[r²SCAN+rVV10] Rb4NaVWO4F8 [Pmm2]: net moment = 0.0 μB per atom
[r2SCAN meta-GGA] Li2CuGaAl2Ge6N12 [Pc]: net moment = 0.0 μB per atom
[r²SCAN+rVV10] Cu2MgSnTe4 [I-42m], point defect H_i: volume that one added H atom takes up = -1.8 Å³, change of the cell's net moment with one H atom added = 0.00 μB
[r2SCAN meta-GGA] (100) HfCoAuZn surface [I-4m2]: work function = 4.4 eV
[an optimally tuned hybrid with spin-orbit coupling] Na4Cu2SbP [Amm2]: calculated band gap = 1.5 eV
[r²SCAN+rVV10] Li2SrMo6Se6S2 [P1]: net moment = 0.0 μB per atom
[r2SCAN meta-GGA] (160) ZnBeSe2 surface [Pmn21]: surface energy = 0.4 J/m²
[RPBE] (111) L12 ZrIr3 surface [Pm-3m]: adsorption energy of O by RPBE = -0.30 eV, adsorption energy of OH by RPBE = -0.64 eV, adsorption energy of O less that of OH by RPBE = 0.34 eV
[r²SCAN+rVV10] Rb2SrF4 [Pbam]: volume = 21 Å³ per atom
[r²SCAN+rVV10] La9C56 [C2/m]: bulk modulus = 113 GPa
[r2SCAN meta-GGA] YNb3O9 [P21]: energy of formation = -3.1 eV per atom
[r²SCAN+rVV10] Mg4In4SiTe12 [C2], point defect Ag_i: volume that one added Ag atom takes up = 13.1 Å³, change of the cell's net moment with one Ag atom added = 0.00 μB
[r2SCAN meta-GGA] MgRuGa2 [P21/c]: density = 6.68 g/cm³, energy above competing phases = -25 meV/atom, cohesive energy = 3.79 eV/atom, states at Fermi level = 0.27 per eV per atom
[r2SCAN meta-GGA] Pt5Ag2In [P4/mmm]: volume = 16 Å³ per atom
[r²SCAN+U] CuNi9O10 [P-1]: volume = 9 Å³ per atom
[a hydrogen-like model (on r²SCAN's band mass)] 2H-Ge, point defect P_Ge (remark: a hydrogen-like estimate): defect's deepest level by HSE06, from the nearer band edge = 0.01 eV, P's donor level below the conduction-band bottom, by HSE06 = 0.01 eV